First-principles data

Q: What does DFT (r2SCAN) give for La5Sn3Sr in P63/mcm?
A: The d ln M/d ln V is 0.98 and the bulk modulus B is 45.1 GPa.

Task: estimate the DFT (r2SCAN) result for Ir7Y2 in R-3m.
Answer: ε1 at 633 nm -9.9 and optical dielectric constant (imaginary part, 633 nm) 32

Q: What does DFT (r2SCAN) give for Ag2In3PtY3 in P-62m?
A: The 450 nm reflectance is 47 %, the 550 nm reflectance is 48 %, the 633 nm reflectance is 54 % and the 650 nm reflectance is 55 %.

Task: estimate the DFT (r2SCAN) result for Y5Si4 in Pnma.
Answer: net spin moment 0.26 μ_B/atom

Q: What does DFT (r2SCAN) give for Ruddlesden–Popper Li2Nb2O7Sr in I4/mmm?
A: The per-atom electron population of the occupied Nb(4d) states is 2.5, the occupied Nb 4d band center relative to the valence band maximum is -3.82 eV, the per-atom electron population of the occupied O(2p) states is 5.0 and the occupied O 2p band center relative to the valence band maximum is -2.26 eV.

Task: estimate the DFT (r2SCAN) result for Sb3SeZr5 in P63/mcm.
Answer: interband ε2 at 0.5 eV 60, interband ε2 at 0.75 eV 40, interband ε2 at 1 eV 35, interband ε2 at 1.25 eV 38, interband ε2 at 1.5 eV 29 and interband ε2 at 2 eV 14

Q: What does r²SCAN+rVV10 give for Bi3Ca2La4N2 in I4/mmm?
A: The unscreened Drude plasma energy is 1.85 eV, the unscreened plasma energy (minimum over polarisation directions) is 0.72 eV, the energy of the lowest plasmon mode is 0.71 eV, the energy width of the transparent range above the plasmon is 0.31 eV, the total solar absorptance of an opaque surface is 66 % and the T_lum (film thickness 10 nm) is 44 %.

Task: estimate the DFT (r2SCAN) result for C15 LaRu2.
Answer: ε1 at 633 nm -17 and optical dielectric constant (imaginary part, 633 nm) 30